DFT results

When ordered GaP0.5As0.5 [P3m1] is calculated with GFN1-xTB (tight binding), the cell volume per atom is 23.2 Å³ per atom.

When Zr substituting for Hf in HfRh3 [Pm-3m] (1 in 8) is calculated with revTPSS (remark: doubtful: it includes the strain energy of another functional's geometry), the energy of substitution is 0.23 eV.

We ran PBE+D3(BJ) on Bi2SSeTe [R3m] and found that its ΔHf is -0.32 eV/atom.

We ran rev-vdW-DF2 on the (001) surface of B20 RuGe [P213] (4.9 Å film) and found that its work function Φ is 4.88 eV.